Computed values

We ran r2SCAN on Ga diffusing interstitially in monoclinic zirconium oxide (P21/c, No. 14) (path: the lowest for long-range travel within one plane, charge +3) (remark: a rival form or path lies close; not checked against measurements) and found that its ΔP_min, lowest principal value of the transition-state elastic dipole tensor less the orientational average of the ground-state one (P > 0 for expansion) is -8.8 eV, its middle principal value of the elastic dipole difference between the transition state and the orientational average of the ground state, positive for expansion is 15.0 eV and its largest principal value of the saddle-point elastic dipole tensor relative to the orientationally averaged ground-state dipole tensor (positive for lattice expansion) is 19.7 eV.
When a complex of B substituting for C and B substituting for C (B_{C}–B_{C}) in 4H-carborundum (4H polytype, charge -1, spin 1/2, on the quasi-cubic site of C and the quasi-cubic site of C, about Cs symmetry, nucleus: Si with 3 C at 1.88 to 1.91 Å and 1 B at 1.96 Å, 1.96 Å from the atom with the most spin, mean of 2 alike) is calculated with r2SCAN on HSE06 geometries, the site spin magnetisation (Voronoi-cell integration) is 0.060 electrons.
We ran optB88-vdW//r2SCAN+rVV10 on dicarbonyl(cyclopentadienyl)(ethyl)ruthenium adsorbed on bare Mo(110) surface (simulation cell cross-section 1.12 nm²) (remark: not checked against measurements) and found that its molecular ΔE_ads (negative for binding) is -3.69 eV.
When a C vacancy near the interface of SiO2 on 4H-SiC(11-20) (on the 4H-SiC side, 6.8 Å from interface 2, site with 4 Si nearest neighbors) is calculated with HISS (remark: one site in one model; a metastable level in HSE06; the same calculation in HSE06 missed its lab check), the (0/-1) charge transition level above the VBM of 4H-SiC is 3.20 eV and the (-1/-2) charge transition level above the VBM of 4H-SiC is 3.09 eV.